Q: What does r²SCAN+SOC give for a neutral Y vacancy (V_{Y}) (next to 6 S) in Y3SeS2 [P-3m1, #164] (relative to the pure elements, supercell of 24 atoms) (remark: doubtful: it includes the strain energy of another functional's geometry)?
A: The formation enthalpy is 1.09 eV.

Q: What does PET-OMAD-S+D3(BJ) (machine-learned potential) give for Ga5PAs3Sb [Cm, #8]?
A: The enthalpy of formation is -0.23 eV per atom.

Q: What does GGA-PBEsol give for a slab model of the (10-11) surface of Sr4In2Ga (approximately 14 Å thick, indexed in the ordered unit cell, with Ca on the outermost Sr sites)?
A: The mean nearest-neighbour (NN) spacing is 3.277 Å, the out-of-plane distance between the outermost atoms is 12.32 Å and the separation between a replacement atom and the closest atom in the rest of the thin film is 3.092 Å.

Task: estimate the GGA-PBEsol result for a S dopant on a Se site (S_{Se}) (next to 3 Mg and 3 Pb) in MgPbSe2 [C2/m, #12] (1/16 substitution) (remark: doubtful: it relaxed to a cell whose proportions differ from the given one's by over 8%).
Answer: substitution energy -0.20 eV